GGA-PBEsol run on clean α-Al2O3(0001) surface, band of the antisymmetric C-H stretch of CH3 bonded to Si (mixed with the antisymmetric C-H stretch of CH3 bonded to N; 4 modes per cell) at the reacting site after the step SiMe2(NMe2)2 → SiMe2(NMe2)* + NMe2*, 1.4 nm² surface cell (remark: not checked against measurements; other bonds also changed, which the equation doesn't show; the product may have lower forms; rough, from few k-points) finished: IR band intensity per simulation cell (sum over both field directions parallel to the surface) = 110 km/mol